Computed values

MoReS₄ [P6̄m2], at 1.5 GPa by PBE+D3(BJ) → change in volume -2.504 %
TaMoS4 [P-6m2], at 6 GPa by PBE+D3(BJ) → change in volume -7.992 %
Zr₃Si₃P₈ [P6̄], at 15 GPa by GGA-PBEsol → change in volume -14.63 %
Fe₄Co₃ [R3], at 5 GPa by GGA-PBE → change in volume -2.528 %
NiAgCu₂In₂ [P6̄m2], at 3 GPa by GGA-PBE → change in volume -2.700 %
SrCaO2 [R-3m], at 4 GPa by GGA-PBE → change in volume -3.852 %
HfAu₂ [I4/mmm], at 2 GPa by GGA-PBEsol → change in volume -1.096 %
wurtzite GaN [P63mc], at 12 GPa by GGA-PBEsol → change in volume -5.473 %
InB₅N₆ [P6̄2m], at 6 GPa by r²SCAN+D3(BJ) → change in volume -10.45 %
PbSnCdSe₃ [I4mm], at 2 GPa by GGA-PBEsol → change in volume -3.330 %
ordered SnS₁.₅Se₀.₅ [P3m1], at 2 GPa by PBE+D3(BJ) → change in volume -5.381 %
H2NiO2 [P-3m1], at 0.5 GPa by r²SCAN+rVV10 → change in volume -0.709 %
tellurium-I, at 8 GPa by PBE+D3(BJ) → change in volume -15.45 %
ordered W₀.₅Mo₀.₅O₃ [P4mm], at 1.5 GPa by GGA-PBE → change in volume -1.415 %
h-boron nitride [P6₃/mmc], at 4.5 GPa by r²SCAN+rVV10 → change in volume -7.751 %
TaSbO5 [I4mm], at 5 GPa by GGA-PBEsol → change in volume -3.897 %